Calculated properties

1. bare amorphous InGaZnO₄ substrate, surface O atom (bonded to 2 Ga, and to B of the adsorbate; 0.4 Å below the adsorbate-free surface's top heavy atom) beside intact adsorbed BCl3, θ = 0.86 nm⁻²: r²SCAN ΔSCF on r²SCAN+rVV10 geometries (remark: its lab check passed, but had no case like this; one small patch, and a learned potential made the glass; partly dissociated, with a bond stretched by over 18%; at best metastable, as a reacted form is lower) core-level O 1s binding energy (from the vacuum level of the adsorbate-free surface, calibrated to one measured line) 537.83 eV, core-level O 1s binding-energy shift (relative to the substrate's own line) 1.79 eV, initial-state part of the O 1s shift (relative to the substrate's own line) 1.04 eV, final-state (screening) part of the O 1s shift (relative to the substrate's own line) 0.75 eV